Calculated properties

compound, case, functional, remark, length of the shortest nitrogen–carbon bond [Å], longest N–C bond [Å], d(N–Si) [Å], adsorbate–surface N–Ru bond length [Å], vertical position with respect to the top non-H surface atom prior to adsorption [Å]
"Ru(0001)-p(2×2)-O (θ = 1/4, hcp sites)", "N atom (in C4H12N2Si; bonded to 2 C and Si, and to Ru of the surface) of reacted SiH2(NMe2)2 (split into C4H12N2Si (on O and Ru) and 2 × H (on Ru)), at a coverage of 0.99/nm²", r2SCAN+rVV10, other products may be lower, 1.47, 1.48, 1.83, 2.24, 1.1